Calculated properties

Crystal & Symmetry & Case & Method & Remark & Phonon frequency at 50% cumulative lattice thermal conductivity [THz] & Phonon MFP Λ at κ$_{cum}$/κ$_L$ = 50% [nm] \\
\hline
4H-SiC & P63mc & F on C's site, 4H polytype, hexagonal (h) C site, neutral, 1 unpaired electron, F relaxed off the site, 1e20 defects/cm³, 300 K, relaxation-time approximation & HSE06 (partly with r2SCAN force constants) + T-matrix and Boltzmann transport & the same calculation in r2SCAN missed its lab check; leaves out scattering by the defect's spin or reorientation; may not be converged in the phonon mesh; from a small supercell, whose images affect the defect strongly; rough, as a distortion around the defect is nearly unstable & 2.4 & 1800 \\
zinc-blende InAs & - & Cl-on-As substitution ($\mathrm{Cl_{As}}$), q = +2, defect density 1×10²⁰ cm⁻³, RTA at 300 K, without phonon-carrier scattering & r2SCAN + T-matrix and Boltzmann transport & this method missed its lab check on dopants that give free carriers; the defect's scattering is probably a little low; the host's gap nearly or wholly closes in this functional & 0.81 & 340 \\
3C-GaP & - & Mg at an interstitial site ($\mathrm{Mg_{i}}$), q = +2, defect density 1×10²⁰ cm⁻³, RTA at 300 K, without phonon-carrier scattering & PBEsol (partly with r2SCAN force constants) + T-matrix and Boltzmann transport & the same calculation in r2SCAN missed its lab check on dopants that give free carriers; the defect's scattering is probably a little low & 1.6 & 730 \\
c-BN & - & Si-on-B substitution ($\mathrm{Si_{B}}$), q = +1, defect density 1×10²⁰ cm⁻³, RTA at 300 K, without phonon-carrier scattering & HSE06 (partly with r2SCAN force constants) + T-matrix and Boltzmann transport & the same calculation in r2SCAN missed its lab check on dopants that give free carriers; the defect's scattering is probably a little low & 7.4 & 440 \\
bromellite (BeO) & - & F at an interstitial site ($\mathrm{F_{i}}$), q = -1, defect density 1×10²⁰ cm⁻³, RTA at 300 K, without phonon-carrier scattering & PBEsol (partly with r2SCAN force constants) + T-matrix and Boltzmann transport & the same calculation in r2SCAN missed its lab check on dopants that give free carriers; the defect's scattering is probably a little low & 6.0 & 74 \\
diamond cubic Si & Fd$\bar{3}$m, No. 227 & H on a lattice site ($\mathrm{H_{Si}}$), charge state +1, off-site H (interstitial–vacancy-like), free-carrier scattering neglected, defect concentration 1×10²⁰ cm⁻³, 300 K, RTA & r2SCAN + T-matrix and Boltzmann transport & this method missed its lab check on dopants that give free carriers; rough, as an atom is too loosely held to be harmonic & 2.3 & 49 \\
monoclinic HfO$_2$ & P2$_1$/c, No. 14 & P-on-Hf substitution ($\mathrm{P_{Hf}}$), defect charge -1, P in a relaxed off-site position, scattering by free carriers excluded, 1e20 defects per cm³, at 300 K within the RTA & r2SCAN + T-matrix and Boltzmann transport & this method missed its lab check on dopants that give free carriers; the defect's scattering is probably a little low; the host's anharmonic force constants fit less well than usual & 2.1 & 39 \\
zinc-blende BAs & - & Mo-on-B substitution ($\mathrm{Mo_{B}}$), defect charge +1, spin moment 2 μ$_B$, concentration 1·10²⁰ cm⁻³, RTA solution at T = 300 K, neglecting scattering by free electrons and holes & r2SCAN + T-matrix and Boltzmann transport & this method missed its lab check on dopants that give free carriers; leaves out scattering by the defect's spin or reorientation & 3.5 & 140 \\
MgO & Fm-3m & B on Mg's site, charge -1, B relaxed off the site, no free-carrier scattering, 1e20 defects/cm³, 300 K, relaxation-time approximation & r2SCAN + T-matrix and Boltzmann transport & this method missed its lab check on dopants that give free carriers; the defect's scattering is probably a little low & 5.9 & 23 \\
2H-AlN & - & B at an interstitial site ($\mathrm{B_{i}}$), q = +1, defect density 1×10²⁰ cm⁻³, RTA at 300 K, without phonon-carrier scattering & HSE06 (partly with r2SCAN force constants) + T-matrix and Boltzmann transport & the same calculation in r2SCAN missed its lab check on dopants that give free carriers; the defect's scattering is probably a little low & 3.1 & 660 \\
C & Fd$\bar{3}$m, No. 227 & Mg on a lattice site ($\mathrm{Mg_{C}}$), defect charge +1, spin moment 3 μ$_B$, concentration 1·10²⁰ cm⁻³, RTA solution at T = 300 K, neglecting scattering by free electrons and holes & HSE06 (partly with r2SCAN force constants) + T-matrix and Boltzmann transport & the same calculation in r2SCAN missed its lab check on dopants that give free carriers; leaves out scattering by the defect's spin or reorientation; from a small supercell, whose images affect the defect strongly & 8.5 & 370 \\
wurtzite ZnO & - & Cd-on-Zn substitution ($\mathrm{Cd_{Zn}}$), defect charge q = 0, n$_{def}$ = 1 × 10^20 cm^-3, T = 300 K, RTA solution & PBEsol (partly with r2SCAN force constants) + T-matrix and Boltzmann transport & the same calculation in r2SCAN missed its lab check & 1.9 & 90 \\